Calculated properties

[EAM (force field)] Co (space group Fm-3m): bulk elastic modulus = 176 GPa [observed: bulk modulus 187 GPa (fcc)]
[r2SCAN] tetragonal palladium sulfide (PdS) (space group P42/mmc, #131): bulk elastic modulus = 111 GPa
[PBEsol] cubic Ga2 In1 K1 (space group Fm-3m, #225): bulk elastic modulus = 33 GPa
[SevenNet-0 (machine-learned potential)] orthorhombic Co1 Mn1 Ni1 Pd1 (space group Pmm2, #25): bulk elastic modulus = 98 GPa
[PBEsol] monoclinic Cd4 S5 Te1 Zn2 (space group C2, #5): bulk elastic modulus = 61 GPa
[SevenNet-l3i5 (machine-learned potential)] trigonal Al3 Cu1 Ni1 (space group P3m1, #156): bulk elastic modulus = 126 GPa
[PET-OMAD-S (machine-learned potential)] tetragonal C2 Ta1 Zr1 (space group P4/mmm, #123): bulk elastic modulus = 262 GPa
[SevenNet-l3i5 (machine-learned potential)] hexagonal tungsten trioxide (space group P6/mmm, #191): bulk elastic modulus = 163 GPa [observed: WO3 (P21/c): bulk modulus 27 GPa]
[PET-OMat-S (machine-learned potential)] Ni3ZnPt2 (space group C2/m): bulk elastic modulus = 198 GPa
[PET-OMat-S (machine-learned potential)] hexagonal Cr1 Sn2 (space group P6222, #180): bulk elastic modulus = 72 GPa
[PET-OMat-S (machine-learned potential)] tetragonal C1 N2 Ti2 Zr1 (space group I4mm, #107): bulk elastic modulus = 245 GPa
[PET-OMat-S (machine-learned potential)] tetragonal Cu2 Mg1 Ti1 (space group P4/mmm, #123): bulk elastic modulus = 87 GPa
[SevenNet-l3i5 (machine-learned potential)] monoclinic Al2 Mg3 N8 Si3 (space group Pm, #6): bulk elastic modulus = 171 GPa
[PET-OMat-S+D3(BJ) (machine-learned potential)] monoclinic Al1 Bi1 In1 P1 (space group Cm, #8): bulk elastic modulus = 51 GPa
[LDA] rhombohedral Al1 Ga1 In2 O6 (space group R3, #146): bulk elastic modulus = 211 GPa
[MACE-MPA-0 (machine-learned potential)] TaVN2 (space group Imm2): bulk elastic modulus = 315 GPa